Calculated properties

BaFe2Se4(100) in I4/m, 7.7 Å film by DFT-PBEsol → density of states within about 0.2 eV of the Fermi level 0.668 states/eV per atom, spin polarisation near the Fermi level -64.52 %, largest spin moment on one atom 0.769 μB